PET-OMat-S (machine-learned potential) run on HfZrSnSeS5, free-standing 2D crystal finished: energy of mixing from HfZrSnSe6 and HfZrSnS6 as such sheets = 10.47 meV/atom